Calculated properties

Ru2Co3Ni (No. 6), neutral Ru monovacancy (site 2 of 4), 36-atom cell / r²SCAN / N(E) within ~0.4 eV of EF: 1.026 states/eV per atom / spin polarization near EF: -28.70 % / net spin magnetic moment per cell: 41.7 μ_B / max. atomic spin moment ms: 2.006 μ_B
Ta4CN (No. 12) / HSE / N(E) within ~0.4 eV of EF: 0.330 states/eV per atom
La2MnIr3Si4 (P-4m2), neutral Ir vacancy (4-fold site), 30-atom cell / GGA-PBEsol / N(E) within ~0.4 eV of EF: 0.670 states/eV per atom / spin polarization near EF: -11.67 % / net spin magnetic moment per cell: 7.724 μ_B / max. atomic spin moment ms: 2.700 μ_B
Ca8Pt5Au (I-4), neutral Ca vacancy (site 1 of 2), 28-atom cell / optPBE-vdW / N(E) within ~0.4 eV of EF: 0.385 states/eV per atom
ScTiCu4GaAl (No. 123), Pb-for-Al substitution, 1 in 4 / GAM / N(E) within ~0.4 eV of EF: 0.346 states/eV per atom
NiNb2S6 (No. 12) / N12 / N(E) within ~0.4 eV of EF: 0.188 states/eV per atom
AgSO4 (No. 2), Cl-for-S substitution, 1 in 6 / GGA-PBEsol / N(E) within ~0.4 eV of EF: 0.316 states/eV per atom
Y6RhTe2 (No. 157), neutral Y-on-Te antisite, 27-atom cell / r2SCAN+SOC / N(E) within ~0.4 eV of EF: 0.903 states/eV per atom
Zr4NbZn3 (No. 123) / HSE03 / N(E) within ~0.4 eV of EF: 0.738 states/eV per atom
Y5Si3 (P63/mcm), Hf substituting for Y (8-fold site), 1 in 20 / WC / N(E) within ~0.4 eV of EF: 0.711 states/eV per atom
Rh4CuAl3 (No. 47) / BEEF-vdW / N(E) within ~0.4 eV of EF: 0.406 states/eV per atom
Sr12Ag2MgIn (No. 65) / r²SCAN / N(E) within ~0.4 eV of EF: 0.955 states/eV per atom / E_mix (ref. Sr6AgIn and Sr6AgMg, both I4/mmm): -0.882 meV atom⁻¹
Ti4Ir7Ge6 (No. 229) / r²SCAN (remark: doubtful: the average over energy may be far from the value at the Fermi level itself, and can even change the other way) / N(E) within ~0.4 eV of EF: 0.717 states/eV per atom
Zr3SnN (No. 63), Ge-for-Sn substitution, 1 in 6 / r2SCAN+SOC / N(E) within ~0.4 eV of EF: 0.454 states/eV per atom
Y4TeSe2 (No. 166), neutral native Se interstitial, 28-atom cell / BLYP / N(E) within ~0.4 eV of EF: 0.539 states/eV per atom
Mo2GaC MAX phase (P63/mmc), Si substituting for Ga, 1 in 8 / r²SCAN / N(E) within ~0.4 eV of EF: 0.538 states/eV per atom
SnTe (No. 62) / rVV10 / N(E) within ~0.4 eV of EF: 0.085 states/eV per atom
MnFe4Pt3Ni2 (C2/m) / GGA-PBEsol / N(E) within ~0.4 eV of EF: 1.000 states/eV per atom / spin polarization near EF: -6.34 % / max. atomic spin moment ms: 3.005 μ_B
VWRh4 (P2/m) / r²SCAN / N(E) within ~0.4 eV of EF: 0.876 states/eV per atom / E_mix (ref. WRh2 and VRh2, both I4/mmm): 0.211 meV atom⁻¹
Ir3Si2 (No. 164), Mn-for-Ir substitution (11-fold site), 1 in 18 / LDA / N(E) within ~0.4 eV of EF: 0.267 states/eV per atom / spin polarization near EF: -23.89 % / net spin magnetic moment per cell: 2.616 μ_B / max. atomic spin moment ms: 2.531 μ_B
Zr3Pd3NiAs4 (Pm), neutral Ni-on-Zr antisite (next to 5 As, 1 Ni and 4 Pd), 33-atom cell / GGA-PBEsol / N(E) within ~0.4 eV of EF: 0.445 states/eV per atom
Sn3Ge5 (No. 42), Sb-for-Ge substitution (site 2 of 3), 1 in 20 / GGA-PBEsol / N(E) within ~0.4 eV of EF: 0.150 states/eV per atom
rhombohedral Bi, substitutional Be, 1 in 32 / r²SCAN / N(E) within ~0.4 eV of EF: 0.220 states/eV per atom
BaNb7O9 (P4/mmm), Cd substituting for Nb (site 3 of 3), 14.3% Cd / LDA (VWN) / N(E) within ~0.4 eV of EF: 0.341 states/eV per atom